Simulation summary

HSE06 run on Ti2Pt2Ni2InAl (P-4m2) finished: theoretical VBM–CBM gap = 0.00 eV
BEEF-vdW run on CuAuHgSiSe4 (I-4) finished: cell volume per atom = 25.5 Å^3/atom
PET-MAD-S 1.6 (machine-learned potential) run on CaAgCuSi₂ (I4̄m2), under 6 GPa pressure (remark: without LO-TO splitting) finished: highest optical phonon frequency at Γ = 483 cm^-1
HSE06 run on Rb2NaAsBr2Cl4 (I4/mmm) finished: cell volume per atom = 30.4 Å^3/atom
PBEsol run on Ca₂AuN (R3m) finished: heat of formation = -0.80 eV/atom
MACE-MPA-0 (machine-learned potential) run on Ti4GaSnN2 (P-6m2) finished: heat of formation = -1.18 eV/atom
PBEsol run on Pb₄ZnS₂Te₃ (R3m) finished: heat of formation = -0.24 eV/atom
PBEsol run on CaPt₃Cu₂ (P6/mmm) finished: cell volume per atom = 16.6 Å^3/atom
PBEsol run on Zr₅Nb₃ (P4/mmm) finished: cell volume per atom = 20.1 Å^3/atom
MACE-MPA-0 (machine-learned potential) run on ScCoFeGe₂ (F222) finished: cell volume per atom = 14.9 Å^3/atom
PBEsol run on TiNiSi₂ (Pmn2₁) finished: bulk resistivity at room temperature = 43.8 micro-ohm cm
PBEsol run on Fr₂ZnF₄ (I4/mmm) finished: lowest q = 0 optical phonon frequency ν_opt (minus sign if imaginary) = 46.63 cm^-1, average ε_∞ = 2.774, mean long-wavelength refractive index = 1.665, optical birefringence (extraordinary minus ordinary) = -0.010